Calculated properties

Task: estimate the r2SCAN+rVV10 shifted to the HSE06 gap result for YLa$_3$S$_6$ (R-3, no. 148).
Answer: long-wavelength limit of the optical refractive index n$_∞$ 2.30, ε$_∞$ 5.29, real refractive index (589 nm) 2.42, optical anisotropy Δn in the long-wavelength limit 0.038, Δn at 589 nm 0.042 and Abbe number 15

Q: What does r2SCAN+U+rVV10 shifted to the HSE06 gap give for Ti$_2$KBr$_6$ (C2/m, no. 12)?
A: The long-wavelength limit of the optical refractive index n$_∞$ is 2.28, the ε$_∞$ is 5.19, the real refractive index (589 nm) is 1.80, the optical anisotropy Δn in the long-wavelength limit is 1.037, the Δn at 589 nm is 0.412 and the direct absorption onset at α = 1 μm⁻¹ is 0.80 eV.

Q: What does r2SCAN shifted to the HSE06 gap give for TaCr$_3$Ag$_2$S$_8$ (P2/m, no. 10)?
A: The long-wavelength limit of the optical refractive index n$_∞$ is 3.21, the ε$_∞$ is 10.3, the real refractive index (589 nm) is 3.90, the optical anisotropy Δn in the long-wavelength limit is 0.308, the Δn at 589 nm is 0.794 and the direct absorption onset at α = 1 μm⁻¹ is 1.44 eV.

Q: What does r2SCAN+rVV10 shifted to the HSE06 gap give for C9H11ClN6O2 (P21)?
A: The long-wavelength limit of the optical refractive index n$_∞$ is 1.77, the ε$_∞$ is 3.13, the real refractive index (589 nm) is 1.83, the optical anisotropy Δn in the long-wavelength limit is 0.270, the Δn at 589 nm is 0.319 and the Abbe number is 14.

Q: What does r2SCAN shifted to the HSE06 gap give for ZrCuKSe$_3$ (Cmcm, no. 63)?
A: The long-wavelength limit of the optical refractive index n$_∞$ is 2.89, the ε$_∞$ is 8.35, the real refractive index (589 nm) is 3.48, the optical anisotropy Δn in the long-wavelength limit is 0.594, the Δn at 589 nm is 1.162 and the direct absorption onset at α = 1 μm⁻¹ is 1.06 eV.

Task: estimate the r2SCAN shifted to the HSE06 gap result for ZnTeF$_6$ (R-3, no. 148).
Answer: long-wavelength limit of the optical refractive index n$_∞$ 1.70, ε$_∞$ 2.88, real refractive index (589 nm) 1.73, optical anisotropy Δn in the long-wavelength limit 0.010, Δn at 589 nm 0.010 and Abbe number 27

Task: estimate the r2SCAN+rVV10 shifted to the HSE06 gap result for Mg$_2$Sr$_2$Sb$_3$ (C2/m, no. 12).
Answer: long-wavelength limit of the optical refractive index n$_∞$ 3.11, ε$_∞$ 9.67, real refractive index (589 nm) 3.47, optical anisotropy Δn in the long-wavelength limit 0.300, Δn at 589 nm 0.084 and direct absorption onset at α = 1 μm⁻¹ 1.27 eV

Q: What does r2SCAN shifted to the HSE06 gap give for AgGaGeS4 (P1)?
A: The long-wavelength limit of the optical refractive index n$_∞$ is 2.34, the ε$_∞$ is 5.48, the real refractive index (589 nm) is 2.46, the optical anisotropy Δn in the long-wavelength limit is 0.033, the Δn at 589 nm is 0.034 and the direct absorption onset at α = 1 μm⁻¹ is 2.91 eV.

Task: estimate the r2SCAN shifted to the HSE06 gap result for Cu$_2$BaS$_2$ (P-3m1, no. 164).
Answer: long-wavelength limit of the optical refractive index n$_∞$ 2.72, ε$_∞$ 7.41, real refractive index (589 nm) 3.17, optical anisotropy Δn in the long-wavelength limit 0.159, Δn at 589 nm 0.406 and direct absorption onset at α = 1 μm⁻¹ 2.09 eV

Task: estimate the r2SCAN shifted to the HSE06 gap result for Rb3KMg2Sn2 (Pm).
Answer: long-wavelength limit of the optical refractive index n$_∞$ 3.29, ε$_∞$ 10.8, real refractive index (589 nm) 3.36, optical anisotropy Δn in the long-wavelength limit 0.644, Δn at 589 nm 1.577 and direct absorption onset at α = 1 μm⁻¹ 0.84 eV

Task: estimate the r2SCAN+U shifted to the HSE06 gap result for CrCoLiO$_4$ (C2/c, no. 15).
Answer: long-wavelength limit of the optical refractive index n$_∞$ 2.50, ε$_∞$ 6.25, real refractive index (589 nm) 3.20, optical anisotropy Δn in the long-wavelength limit 0.221, Δn at 589 nm 0.529 and direct absorption onset at α = 1 μm⁻¹ 2.05 eV

Task: estimate the r2SCAN shifted to the HSE06 gap result for Sr$_2$FrIO$_6$ (R3, no. 146).
Answer: long-wavelength limit of the optical refractive index n$_∞$ 1.77, ε$_∞$ 3.15, real refractive index (589 nm) 1.80, optical anisotropy Δn in the long-wavelength limit 0.008, Δn at 589 nm 0.009 and Abbe number 43

Task: estimate the r2SCAN+U shifted to the HSE06 gap result for MnSr$_2$SbO$_6$ (I4/m, no. 87).
Answer: long-wavelength limit of the optical refractive index n$_∞$ 2.06, ε$_∞$ 4.25, real refractive index (589 nm) 2.17, optical anisotropy Δn in the long-wavelength limit 0.039, Δn at 589 nm 0.004 and direct absorption onset at α = 1 μm⁻¹ 2.82 eV

Q: What does r2SCAN+rVV10 shifted to the HSE06 gap give for Pb$_2$CaCl$_6$ (P4$_2$/mnm, no. 136)?
A: The long-wavelength limit of the optical refractive index n$_∞$ is 1.89, the ε$_∞$ is 3.55, the real refractive index (589 nm) is 1.94, the optical anisotropy Δn in the long-wavelength limit is 0.048, the Δn at 589 nm is 0.049 and the Abbe number is 23.

Q: What does r2SCAN shifted to the HSE06 gap give for PtNaKH$_6$ (P312, no. 149)?
A: The long-wavelength limit of the optical refractive index n$_∞$ is 1.73, the ε$_∞$ is 2.98, the real refractive index (589 nm) is 1.77, the optical anisotropy Δn in the long-wavelength limit is 0.004, the Δn at 589 nm is 0.005 and the Abbe number is 26.

Task: estimate the r2SCAN shifted to the HSE06 gap result for PbBaK$_2$F$_8$ (P2/m, no. 10).
Answer: long-wavelength limit of the optical refractive index n$_∞$ 1.50, ε$_∞$ 2.25, real refractive index (589 nm) 1.52, optical anisotropy Δn in the long-wavelength limit 0.035, Δn at 589 nm 0.037 and Abbe number 47